Compound; Symmetry; Theory; Result
Li3Cr2(PO4)2F2; P-1; r2SCAN+U; volume per atom 10.6 Å³ per atom
La2ZnGa3; Fmmm; r2SCAN meta-GGA; "intraband plasma frequency 2.78 eV; rms electron group velocity at EF 3.66 ×10⁵ m/s; resistivity–mean free path product (ρλ) 26.2 ×10⁻¹⁶ Ω m²; minimum plasma frequency 2.34 eV; max. plasma freq. 3.11 eV; resistivity–mean free path product along the best axis 21.4 ×10⁻¹⁶ Ω m²"
Ag3SnTe3; R-3; r2SCAN+rVV10; "Ag 4d PDOS per atom integrated over occupied states 9.9; band center ε_4d − EF of occupied Ag states -4.27 eV; Sn 5s PDOS per atom integrated over occupied states 1.7; band center ε_5s − EF of occupied Sn states -6.41 eV; Sn 5p PDOS per atom integrated over occupied states 2.0; Te 5s PDOS per atom integrated over occupied states 1.8"
Cu2LaO4; I4_1/a; r2SCAN meta-GGA; "Pugh's ratio B/G 3.05; vl 5.91 km s⁻¹; sound velocity vT (shear mode) 2.82 km s⁻¹; vm 3.17 km s⁻¹; Debye temperature 412 K; minimum lattice contribution to the thermal conductivity 1.2 W/m-K"
BaGe2NiPt; I-4m2; r2SCAN meta-GGA; "spectral reflectance R(λ) at 450 nm 40 %; spectral reflectance R(λ) at 550 nm 39 %; spectral reflectance R(λ) at 633 nm 54 %; spectral reflectance R(λ) at 650 nm 57 %"
BiPt12Sn3; P4/mmm; r2SCAN meta-GGA; DOS(EF) (with SOC) 0.29 per eV per atom
Pd14CuAs; Amm2; r2SCAN meta-GGA; "mean Pd Bader volume 15.1 Å3; mean Cu Bader volume 11.0 Å3; mean As Bader volume 14.2 Å3"
CSb2Sc6; Fm-3m; r2SCAN meta-GGA; "local magnetic moment on Sc 0.30 Bohr magnetons; local magnetic moment on C -0.10 Bohr magnetons; local magnetic moment on Sb -0.05 Bohr magnetons"